Computed values

Compound & Space group & Case & Method & Remark & Isotropic hyperfine constant a(²⁹Si) [MHz] & Anisotropic HF interaction constant b for ²⁹Si (defined by A∥ = a + 2b) [MHz] \\
\hline
diamond cubic Si & Fd-3m & Sn on Si's site next to interstitial F, charge 0, spin 1/2, about Cs symmetry, nucleus: Si with 3 Si at 2.33 Å and 1 Sn at 2.51 Å, 2.51 Å from the atom with the most spin & HSE06 & this charge is never the stable one; probably depends on the cell's size; the isotropic part lacks core polarization & -42.8 & -3.44 \\